Calculations on an SnS-type monolayer of SnSe (at +2% strain along the armchair axis with the other axis held, in a form with no polar shift, on the polar form's lattice) with r2SCAN (remark: not checked against measurements) yield a total-energy difference E − E(polar) of 217.47 meV per 4-atom cell.

Calculations on the SnS-type GeSe monolayer (at +4% strain along the zigzag axis with the other axis held, in a form with the cell's two metals shifted opposite ways, on the polar form's lattice) with r2SCAN (remark: not checked against measurements) yield a total-energy difference E − E(polar) of 205.79 meV per 4-atom cell.

Calculations on 2D SnS (monolayer, SnS prototype) (at +4% strain along the armchair axis with the other axis held, in a form with the cell's two metals shifted opposite ways, on the polar form's lattice) with r2SCAN+rVV10 (remark: not checked against measurements) yield a total-energy difference E − E(polar) of 103.07 meV per 4-atom cell.

With PBEsol, we obtain for the SnS-type SnTe monolayer (at +4% strain along the armchair axis with the other axis held, in a form with no polar shift, on the polar form's lattice) (remark: not checked against measurements) a total-energy difference E − E(polar) of 9.24 meV per 4-atom cell.

Calculations on the SnS-type GeS monolayer (at -1% biaxial strain, in a form with the polar displacement turned along the zigzag axis, on the polar form's lattice) with LDA (remark: not checked against measurements) yield a total-energy difference E − E(polar) of 59.87 meV per 4-atom cell.